Calculated properties

Formula & Case & Method & Remark & Result \\
\hline
breakdown of CH3NC(CH3)(O)NCH3 already adsorbed on ruthenium (10-11) into CH3NC(CH3)O* and CH3N* & - & harmonic transition-state theory on r2SCAN+rVV10//rev-vdW-DF2 & the same calculation in rev-vdW-DF2 missed its lab check on barriers & log10 of the forward rate constant in s⁻¹ at 200 °C 8.4; log10 of the forward rate constant in s⁻¹ at 300 °C 9.3; log10 of the forward rate constant in s⁻¹ at 400 °C 10.0; common logarithm of the rate constant of the back reaction in s⁻¹ per site, at 300 °C and unit coverages -4.7 \\
the reaction Mo((CH3)3CN)2(N(CH3)2)2* → Mo(CH3C(CH2)(CH3)N)((CH3)3CN)(N(CH3)2)2* + H* on Mo(110) precovered with 11.4 Si per nm² & 1.75 nm² cell & harmonic transition-state theory on rev-vdW-DF2 & this method missed its lab check on clean surfaces' barriers; the surface itself rearranges; may be too fast, as any rise to the separated fragments isn't counted & log10 of the forward rate constant in s⁻¹ at 200 °C -0.6; log10 of the forward rate constant in s⁻¹ at 300 °C 1.8; log10 of the forward rate constant in s⁻¹ at 400 °C 3.4 \\